Calculated properties

Ga and La co-doped wurtzite AlN (12.5% and 12.5% of cation sites, respectively), zero external stress, single Al36Ga6La6N48 SQS cell, lowest-lying free (unconstrained) switching path found, 48-f.u. cell by r2SCAN+rVV10 => V/N_cation at the transition state 23.57 Å^3, c/a (TS) 1.618, theoretical band gap (at the transition state) 2.49 eV
wurtzite-type GaN with chromium substituted on 4.17% of the cation sites, zero external stress, single Ga46Cr2N48 SQS cell, lowest-lying free (unconstrained) switching path found, 48-f.u. cell by r2SCAN+rVV10 => V/N_cation at the transition state 23.22 Å^3, c/a (TS) 1.641, theoretical band gap (at the transition state) 0.69 eV
polar orthorhombic (Pca21) Hf0.25Zr0.75O2 with Ga on 12.5% of the cation sites and compensating vacancies on 3.12% of the O sites, stress-free, one quasi-random Zr21Hf7Ga4O62 cell, uniform polarization reversal with oxygen crossing the cation planes, through Pbcm by r2SCAN+rVV10 (remark: the polar phase is strongly distorted; includes an atom's hop to another site) => V/N_cation at the transition state 32.65 Å^3, theoretical band gap (at the transition state) 3.92 eV
anion-doped polar o-Hf0.5Zr0.5O2 with 3.12% of the anion sites occupied by N and 1.56% of the O sites vacant as charge compensation, (111) layer under equibiaxial strain of -2%, one Hf16Zr16O61N2 special quasi-random cell, domain-wall-free polarization reversal through the tetragonal phase by r2SCAN+rVV10 (remark: the tetragonal structure is distorted) => V/N_cation at the transition state 33.23 Å^3, theoretical band gap (at the transition state) 3.82 eV
antipolar Pbca-HfO2 with 6.25% of the host cations replaced by erbium and 1.56% of the oxygen sites left vacant to compensate, coherent with the (001) plane of the polar phase at +2% biaxial strain, in its own most stable orientation, one SQS supercell (Hf30Er2O63) by r2SCAN+rVV10 => unit-cell volume per cation site 33.95 Å^3, mean of the two in-plane normal stresses (positive in tension) 7.1 GPa
ZrO2 (polar orthorhombic Pca2₁) doped with Ca on 6.25% of the cation sublattice and charge-balanced by vacancies on 3.12% of O sites, (001) film, in-plane biaxial strain +2%, a single quasi-random Zr30Ca2O62 configuration by r2SCAN+rVV10 (remark: the polar phase is strongly distorted) => unit-cell volume per cation site 35.08 Å^3, mean polar displacement of the anions from their fluorite sites 0.180 Å, mean of the two in-plane normal stresses (positive in tension) 7.7 GPa
wurtzite-type ZnO with calcium substituted on 25% of the cation sites, Zn36Ca12O48 SQS (one configuration), (0001) film strained biaxially by -1%, homogeneous +P to -P or reverse switching through the layered hexagonal structure by r2SCAN+rVV10 => V/N_cation at the transition state 21.82 Å^3, c/a (TS) 1.356, theoretical band gap (at the transition state) 2.04 eV
La- and V-codoped o-HfO2 (Pca2₁), La at 9.38% and V at 9.38% of the cation sublattice, unstressed, disorder represented by a single Hf26La3V3O64 quasirandom cell by r2SCAN+rVV10 (remark: the polar phase is strongly distorted) => unit-cell volume per cation site 34.53 Å^3, mean polar displacement of the anions from their fluorite sites 0.180 Å
Hf0.5Zr0.5O2 (polar orthorhombic Pca2₁) doped with Ba on 3.12% of the cation sublattice and charge-balanced by vacancies on 1.56% of O sites, film orientation (111), biaxial strain -2%, one Zr16Hf15BaO63 SQS, switching path: uniform, via Pbcm, oxygen through the cation planes by r2SCAN+rVV10 => V/N_cation at the transition state 32.60 Å^3, theoretical band gap (at the transition state) 4.13 eV
HfO2:Ce (Pca2₁, Ce on 12.5% of cation sites), (001) layer under equibiaxial strain of +2%, one Hf28Ce4O64 special quasi-random cell, domain-wall-free polarization reversal through the tetragonal phase by r2SCAN+rVV10 (remark: the tetragonal structure is distorted) => V/N_cation at the transition state 35.28 Å^3, theoretical band gap (at the transition state) 2.38 eV
Y,F-codoped polar orthorhombic Hf0.5Zr0.5O2 (Pca2₁) with Y on 3.12% of cation sites and F on 1.56% of anion sites, no applied stress, one quasirandom Zr16Hf15YO63F supercell, single-domain homogeneous reversal, Pbcm-mediated, O crossing from one side of the cation planes to the other by r2SCAN+rVV10 => V/N_cation at the transition state 32.90 Å^3, theoretical band gap (at the transition state) 4.66 eV
antipolar orthorhombic (Pbca) HfO2 with Ca on 6.25% of the cation sites and Nb on 12.5% of the cation sites, stress-free, one quasi-random Hf26Nb4Ca2O64 cell by r2SCAN+rVV10 => unit-cell volume per cation site 32.92 Å^3
polar orthorhombic (Pca21) ZrO2 with uncompensated vacancies on 1.56% of the O sites, (111) film at -2% biaxial strain, Zr32O63 cell, uniform polarization reversal through the tetragonal structure by r2SCAN+rVV10 => V/N_cation at the transition state 33.49 Å^3, theoretical band gap (at the transition state) 1.62 eV
Al-Mo co-doped Pbcn Hf0.5Zr0.5O2 (12.5 cat.% Al, 6.25 cat.% Mo), unstressed, disorder represented by a single Hf13Zr13Al4Mo2O64 quasirandom cell by r2SCAN+rVV10 => unit-cell volume per cation site 35.00 Å^3
Y- and Nb-codoped o-HfO2 (Pca2₁), Y at 6.25% and Nb at 6.25% of the cation sublattice, film orientation (001), biaxial strain 0%, one Hf28Y2Nb2O64 SQS, switching path: uniform, via Pbcm, oxygen through the cation planes by r2SCAN+rVV10 => V/N_cation at the transition state 32.56 Å^3, theoretical band gap (at the transition state) 3.71 eV
layered hexagonal (held flat) GaN with Zn on 4.17% of the cation sites and Sn on 4.17% of the cation sites, stress-free, one quasi-random Ga44Zn2Sn2N48 cell by r2SCAN+rVV10 => unit-cell volume per cation site 22.54 Å^3, axial ratio c/a 1.426
Si- and Ti-codoped o-HfO2 (Pca2₁), Si at 3.12% and Ti at 3.12% of the cation sublattice, zero external stress, single Hf30SiTiO64 SQS cell, lowest-lying free (unconstrained) switching path found, 32-f.u. cell by r2SCAN+rVV10 => V/N_cation at the transition state 33.18 Å^3, theoretical band gap (at the transition state) 3.75 eV
polar orthorhombic (Pca21) HfO2 with Nd on 6.25% of the cation sites and compensating vacancies on 1.56% of the O sites, (111) film at -2% biaxial strain, one quasi-random Hf30Nd2O63 cell, uniform polarization reversal with the polar and spacer layers swapping roles by r2SCAN+rVV10 (remark: 4f levels left out) => V/N_cation at the transition state 33.26 Å^3, theoretical band gap (at the transition state) 4.07 eV
polar orthorhombic ZrO2 (S.G. 29, Pca21), 3.12% O site vacancies, uncompensated, (111) film at 0% biaxial strain, Zr32O62 cell, lowest unconstrained path found for polarization reversal in 32 formula units by r2SCAN+rVV10 => V/N_cation at the transition state 33.88 Å^3, theoretical band gap (at the transition state) 1.32 eV
antipolar orthorhombic (Pbca) HfO2 with Al on 3.12% of the cation sites and P on 3.12% of the cation sites, stress-free, one quasi-random Hf30AlPO64 cell by r2SCAN+rVV10 => unit-cell volume per cation site 32.82 Å^3
h-BN-like ZnO with 8.33% Ca substitution on the cation sublattice, layers constrained to be planar, in-plane cell vectors of the wurtzite phase's (0001) plane scaled by -2% biaxial strain, one special quasi-random Zn44Ca4O48 cell by r2SCAN+rVV10 => unit-cell volume per cation site 23.65 Å^3, axial ratio c/a 1.658, mean of the two in-plane normal stresses (positive in tension) -14.3 GPa
t-phase HfO2 (P42/nmc) with 6.25% Na (cation-site basis) and 4.69% compensating O vacancies (O-site basis), unstressed, disorder represented by a single Hf30Na2O61 quasirandom cell by r2SCAN+rVV10 (remark: the tetragonal cell is distorted, and is tetragonal only on average) => unit-cell volume per cation site 33.02 Å^3
held-flat layered hexagonal AlN with As on the anion site at 4.17% occupancy, unstrained Al48N46As2 supercell by r2SCAN+rVV10 => unit-cell volume per cation site 20.18 Å^3, axial ratio c/a 1.226
o-HfO2 (Pca21) with 12.5 cation % La filled layer by layer into adjacent cation planes stacked along [001] and compensating vacancies at 3.12% of the O positions, zero stress, Hf28La4O62 supercell, lowest-energy unconstrained polarization switching path found for 32 formula units by r2SCAN+rVV10 (remark: the polar phase is strongly distorted) => V/N_cation at the transition state 34.72 Å^3, theoretical band gap (at the transition state) 3.68 eV